The band of the C-C stretch of CH3 bonded to C (mixed with the wag of CH2 bonded to C and Si; one mode per cell) at the reacting site after the step O-H* + Si(nPr)(OMe)3 → O-Si(nPr)(OMe)2* + MeOH on amorphous SiO2 with 4.1 OH per nm² (1.5 nm² cell) was studied in rev-vdW-DF2 (remark: one small patch, and a learned potential made the glass; the product may have lower forms), where its mean length of the stretching bonds equals 1.528 Å.
An O atom (bonded to 1 In, 1 Ga and 1 Zn at 1.86 to 2.13 Å) in InGaZnO4 in the amorphous state (pristine, quenched model 8) was studied in r²SCAN (remark: such values missed their lab check; a learned potential made the glass), where its quadrupole coupling C_Q of ¹⁷O equals -4.22 MHz and its field-gradient asymmetry η equals 0.62.
The reaction Hf(NMe2)4 → HfC8H24N4(H)* (in which the surface's O-H bond parts, with what it took from the surface in brackets; Hf(NMe2)4 = tetrakis(dimethylamido)hafnium) at a full inhibitor layer of ethanol (bound by EtOH + OH* → C2H5O* + H2O; 5.9 per nm²), less one molecule per cell, on non-crystalline HfO2 with 6.7 surface OH groups per square nanometer (A = 1.19 nm² per cell) was studied in HSE06-D3(BJ)//r2SCAN+rVV10 (remark: not checked against measurements; one patch of a glass that a learned potential made), where its transition-state energy (relative to the separated reactants) equals -0.19 eV, its activation barrier (from the adsorbed state) equals 0.75 eV and its shift of the transition-state energy by the inhibitor (inhibited less uninhibited surface, each at its best site) equals 2.28 eV.